First-principles data

[r²SCAN] B2 ZrZn, (111) face: work function φ = 3.90 eV